{"compound": "single Br atom inserted into amorphous W₂N", "system": "mean over cells", "method": "DFT-r2SCAN", "remark": "not checked against measurements; the glass itself settled at a site, which makes this unsure; a most stable site has a host atom moved to another place, and a lower one may have been missed; a site's energy may be too low, if the glass itself settled; a learned potential made the glass", "zero-point correction to the solution energy at the most stable site (from Br2 gas) [eV]": 0.02}